Simulation summary

Formula	Space group	Case	Functional	Shortest oxygen-titanium distance [angstrom]	Shortest oxygen-nitrogen distance [angstrom]	O–vacancy distance (vacancy on the nearest ideal Ti site) [angstrom]
Ti$_{2}$N	P4$_{2}$/mnm, no. 136	O bound to the Ti vacancy, O next to 5 Ti and 2 N	r2SCAN	1.99	2.54	1.75